DFT results

Within PBEsol, normal spinel Mg2TiO4 is found to have a density of 3.626 g/cm³, a mean distance to the nearest neighbour of 1.908 Å, a lattice constant a of 8.377 Å and a mean distance from the Ti site to its 4 nearest neighbours of 1.839 Å. Measurements on it find a density of 3.52 g/cm³ (single crystal, synthetic octahedral crystals, specific gravity) and a = 8.444 Å (spinel, 298 K). orthorhombic C3O2 in #64 was studied in r²SCAN+D3(BJ), where its density equals 1.583 g/cm³, its mean distance to the nearest neighbour equals 1.189 Å, its lattice constant a equals 5.850 Å, its lattice constant b equals 4.943 Å, its lattice constant c equals 9.874 Å and its mean distance from the O site to its first shell of neighbours equals 1.169 Å. Within r2SCAN, monoclinic Rb2PbGe2Te4 in #12 is found to have a density of 5.361 g/cm³, a mean distance to the nearest neighbour of 3.003 Å, a lattice constant a of 18.21 Å, a lattice constant b of 4.283 Å, a lattice constant c of 9.276 Å and a β of the conventional cell of 117.7 °. TaWZr2S8 in P3m1 was studied in r²SCAN+D3(BJ), where its density equals 5.423 g/cm³, its mean distance to the nearest neighbour equals 2.503 Å, its lattice constant a equals 3.394 Å, its lattice constant c equals 24.67 Å and its mean distance from the Zr site to its 6 nearest neighbours equals 2.535 Å. Within HSE06, monoclinic Ag4AlGa3Se8 in #5 is found to have a density of 5.397 g/cm³, a mean distance to the nearest neighbour of 2.476 Å, a lattice constant a of 8.513 Å, a lattice constant b of 11.03 Å, a lattice constant c of 8.516 Å and a β of the conventional cell of 90.00 °. orthorhombic PbCu2SiTe4 in #23 was studied in r2SCAN, where its density equals 6.315 g/cm³, its mean distance to the nearest neighbour equals 2.614 Å, its lattice constant a equals 7.021 Å, its lattice constant b equals 7.803 Å, its lattice constant c equals 8.378 Å and its mean distance from the Pb site to its 8 nearest neighbours equals 3.467 Å. tetragonal Pt5NiSb in #123 was studied in PBEsol, where its density equals 16.97 g/cm³, its mean distance to the nearest neighbour equals 2.707 Å, its lattice constant a equals 3.839 Å, its lattice constant c equals 7.675 Å and its mean distance from the Sb site to its 8 nearest neighbours equals 2.704 Å. orthorhombic Ca2LaPt2PdCd3 in #38 was studied in PBEsol, where its density equals 8.822 g/cm³, its mean distance to the nearest neighbour equals 2.872 Å, its lattice constant a equals 4.102 Å, its lattice constant b equals 12.82 Å and its lattice constant c equals 7.536 Å. Within r²SCAN+rVV10, CdGeSe in P3m1 is found to have a density of 6.486 g/cm³, a mean distance to the nearest neighbour of 2.771 Å, a lattice constant a of 3.834 Å and a mean distance from the Cd site to its 6 nearest neighbours of 2.901 Å. tetragonal NbZn2Ge in #123 was studied in PBEsol, where its density equals 8.200 g/cm³, its mean distance to the nearest neighbour equals 2.698 Å, its lattice constant a equals 3.816 Å, its lattice constant c equals 4.120 Å and its mean distance from the Ge site to its 12 nearest neighbours equals 2.771 Å. Within PBEsol, orthorhombic Co3Cu3Sb2 in #38 is found to have a density of 9.731 g/cm³, a mean distance to the nearest neighbour of 2.529 Å, a lattice constant a of 4.239 Å, a lattice constant b of 5.381 Å, a lattice constant c of 9.142 Å and a mean distance from the Sb site to its 12 nearest neighbours of 2.665 Å. Within PBEsol, monoclinic Co2Pd4Ni3 in #12 is found to have a density of 10.67 g/cm³, a mean distance to the nearest neighbour of 2.497 Å, a lattice constant a of 13.45 Å, a lattice constant b of 2.632 Å, a lattice constant c of 7.060 Å and a β of the conventional cell of 116.3 °. Within HSE06, monoclinic ZrTi3Pt4In2Sb2 in #5 is found to have a density of 10.27 g/cm³, a mean distance to the nearest neighbour of 2.670 Å, a lattice constant a of 8.783 Å, a lattice constant b of 12.47 Å, a lattice constant c of 6.209 Å and a β of the conventional cell of 135.0 °. trigonal Ba3CoV2O9 in #164 was studied in r2SCAN, where its density equals 6.357 g/cm³, its mean distance to the nearest neighbour equals 2.070 Å, its lattice constant a equals 5.604 Å, its lattice constant c equals 6.885 Å and its mean distance from the V site to its 6 nearest neighbours equals 1.924 Å. FePd8 in I4/mmm (spins alternating (110) planes) was studied in r2SCAN, where its density equals 11.37 g/cm³ and its mean distance to the nearest neighbour equals 2.712 Å. rhombohedral BaPdMnGa in #160 was studied in r2SCAN, where its density equals 6.117 g/cm³, its mean distance to the nearest neighbour equals 2.756 Å, its lattice constant a equals 4.483 Å, its lattice constant c equals 17.23 Å and its mean distance from the Mn site to its 6 nearest neighbours equals 2.658 Å. orthorhombic Mn5Co6Cd in #65 was studied in PBEsol, where its density equals 8.895 g/cm³, its mean distance to the nearest neighbour equals 2.398 Å, its lattice constant a equals 4.000 Å, its lattice constant b equals 12.01 Å, its lattice constant c equals 5.754 Å and its mean distance from the Cd site to its 8 nearest neighbours equals 2.564 Å. Within r2SCAN, CaSbNO2 in I4/mcm is found to have a density of 5.683 g/cm³, a mean distance to the nearest neighbour of 2.096 Å, a lattice constant a of 5.519 Å, a lattice constant c of 7.975 Å and a mean distance from the Sb site to its 6 nearest neighbours of 2.016 Å. Within rev-vdW-DF2, monoclinic MgCN2 in #12 is found to have a density of 2.435 g/cm³, a mean distance to the nearest neighbour of 1.475 Å, a lattice constant a of 5.665 Å, a lattice constant b of 3.270 Å, a lattice constant c of 5.101 Å and a β of the conventional cell of 111.8 °. tetragonal Cr2MoAg12 in #87 was studied in PBEsol, where its density equals 10.15 g/cm³, its mean distance to the nearest neighbour equals 2.820 Å, its lattice constant a equals 6.383 Å, its lattice constant c equals 12.00 Å and its mean distance from the Ag site to its 12 nearest neighbours equals 2.847 Å. monoclinic NiSn in #12 was studied in r2SCAN, where its density equals 8.999 g/cm³, its mean distance to the nearest neighbour equals 2.569 Å, its lattice constant a equals 12.65 Å, its lattice constant b equals 4.097 Å, its lattice constant c equals 5.175 Å and its β of the conventional cell equals 102.4 °. Within PBEsol, orthorhombic Co2Ir2NiAg in #38 is found to have a density of 14.60 g/cm³, a mean distance to the nearest neighbour of 2.552 Å, a lattice constant a of 3.571 Å, a lattice constant b of 3.768 Å, a lattice constant c of 11.31 Å and a mean distance from the Ir site to its 12 nearest neighbours of 2.608 Å. cubic Sc4C3 in #220 ((110) plane strained biaxially by -1.6%) was studied in HSE06, where its density equals 3.915 g/cm³, its mean distance to the nearest neighbour equals 2.233 Å, its shortest distance from Sc to its first shell of neighbours equals 2.232 Å, its longest distance from Sc to its first shell of neighbours equals 2.256 Å and its strain normal to the (110) plane equals 1.124 %. Within r2SCAN, Li4SrCS in P-6m2 is found to have a density of 2.157 g/cm³, a mean distance to the nearest neighbour of 2.264 Å, a lattice constant a of 4.518 Å and a mean distance from the Li site to its first shell of neighbours of 2.746 Å.